DFT results

Formula  Symmetry  Functional  Result
CuKCl2  R-3m  LDA  volume 32 Å³/atom
Hg5SSeTe3  Cm  PBEsol  energy of formation -0.2 eV/atom
MoZr2Si6  C222  PBEsol  phonon-limited resistivity at 300 K 21 μΩ cm
ZnCaPN  P4/nmm  LDA  energy of formation -0.9 eV/atom